DFT results

crystal  space group  observed  theory  rigidity modulus [GPa]  elastic modulus [GPa]  Poisson's ratio (μ)  calculated density [g/cm3]  modulus of hydrostatic compression [GPa]  universal anisotropy index A^U
rhombohedral SrZr4(PO4)6  #148  Sr0.5Zr2(PO4)3 (alloy, R-3): density = 3.33 g/cm³ (ceramic, X-ray density, XRD Rietveld refinement)  DFT (r2SCAN)  44.6  108  0.21  3.28  58.2  1.1
tetragonal Cs2V4O9  #84  -  r²SCAN+U  19.7  51.1  0.30  4.06  41.3  1.3
NaLaTiO4  P4/nmm  -  DFT (r2SCAN)  55.2  144  0.30  4.91  122  0.46
VZn5  Cmmm  -  DFT (r2SCAN)  53.7  137  0.27  7.45  100  1.4